First-principles data

Formula, Symmetry, System, experiment, Theory, Electron affinity [eV]
quartz (silica), "P3₂21, trigonal", "(0001) facet, 9.1 Å film", SiO2 (phase not stated): electron affinity = 0.9 eV, r2SCAN+D4, 4.41
ordered Cd₀.₆Hg₀.₂Zn₀.₂Te (010) surface, "Cm, monoclinic", 4.5 Å film, -, PBE+D3(BJ), 3.28